Calculated properties

At the r2SCAN on HSE06 geometries level, Mo<sub>i</sub> in 4H-carborundum (4H polytype, charge +3, spin 3/2, about C3v symmetry, nucleus: C with 4 Si at 1.88 to 2.06 Å and 1 Mo at 2.11 Å, 2.11 Å from the atom with the most spin, mean of 3 alike) (remark: the ground state is unsure) shows a spin-up minus spin-down electron count in the atom's Voronoi cell of 0.224 electrons.